{"formula": "trigonal Cs2La2SSe3", "sg": "P3m1", "case": "+1.5% biaxial strain in the (0001) plane, other dimensions held", "xc": "HSE12", "calculated energy gap [eV]": 3.36}
{"formula": "orthorhombic Zr5Al", "sg": "Cmmm", "xc": "rev-vdW-DF2", "calculated energy gap [eV]": 0.00}
{"formula": "cubic TlRbSe", "sg": "F-43m", "case": "on the lattice of CsRbSe", "xc": "PBEsol+D3(BJ)", "calculated energy gap [eV]": 1.34}
{"formula": "tetragonal FrCsAt2", "sg": "P4/mmm", "case": "-0.8% biaxial strain in the (001) plane", "xc": "r²SCAN+rVV10+SOC", "calculated energy gap [eV]": 2.58}
{"formula": "monoclinic SrCaO4", "sg": "C2/m", "xc": "DD-PBE0+SOC", "calculated energy gap [eV]": 5.95}
{"formula": "InGa2Al3As6", "sg": "P3m1", "case": "+3% biaxial strain in the (0001) plane", "xc": "PBEsol+D3(BJ)", "calculated energy gap [eV]": 0.27}
{"formula": "cubic Ba3SrO4", "sg": "Pm-3m", "case": "+1.5% shear strain between [110] and [001]", "xc": "r²SCAN+SOC", "calculated energy gap [eV]": 2.41}
{"formula": "trigonal Ga9NAs8", "sg": "P31m", "case": "+2.4% biaxial strain in the (10-10) plane", "xc": "r²SCAN+rVV10", "calculated energy gap [eV]": 0.00}
{"formula": "HgBiOTe", "sg": "C2", "xc": "B1WC", "calculated energy gap [eV]": 0.51}
{"formula": "orthorhombic B3P2Sb", "sg": "Imm2", "case": "at 2 GPa", "xc": "DFT (LDA)", "calculated energy gap [eV]": 0.55}
{"formula": "orthorhombic SnGeMo2O8", "sg": "Imm2", "xc": "DFT-HSE06", "remark": "not the ground state; doubtful", "calculated energy gap [eV]": 0.50}
{"formula": "As2O2Te", "sg": "I4/mmm", "xc": "DFT-HSE06", "calculated energy gap [eV]": 0.00}